DFT results

PbSbSe2F (space group P4/nmm) by DFT-HSE06 -> calculated VBM–CBM gap 0.38 eV
Tb3FeAlS7 (space group P63) by DFT-r2SCAN -> magnetic ordering temperature in the mean-field approximation with 4f moments omitted 305 K, Weiss constant θ without 4f-electron moments -310 K, spin-wave bandwidth 40 meV, spin-wave velocity along the fastest direction 19 km s⁻¹
CaAg2TeS4 (space group Imma) by DFT-r2SCAN -> imaginary dielectric function ε_2 (interband only) at 3 eV 13, imaginary dielectric function ε_2 (interband only) at 5 eV 4.5
La2MgAl (space group Fm-3m) by DFT-r2SCAN -> Drude plasma frequency 2.30 eV, r.m.s. Fermi speed 2.88 ×10⁵ m/s, interconnect figure of merit ρλ 28.8 ×10⁻¹⁶ Ω m²
Hf6Zr3O (space group Cmc21) by DFT-r2SCAN -> calculated VBM–CBM gap 0.00 eV
Sn3Se4 (space group C2/m) by r2SCAN+rVV10 -> tin 5s density of states at the Fermi energy per eV per tin atom 0.25, tin 5p density of states at the Fermi energy per eV per tin atom 0.079, selenium 4p density of states at the Fermi energy per eV per selenium atom 0.36
YScCF2 (space group P3m1) by r2SCAN shifted to the HSE06 gap -> n(0) 2.51, electronic contribution to the dielectric constant 6.31, real part of the complex refractive index at 589 nm 2.94, static electronic birefringence 0.272, optical birefringence at 589 nm 0.603, photon energy at which the direct absorption coefficient reaches 1 μm⁻¹ 2.32 eV
Mn2Pd3In (space group Cmmm) by DFT-r2SCAN -> λ_dip (reflectance) 700 nm, reflectivity at the dip 55 %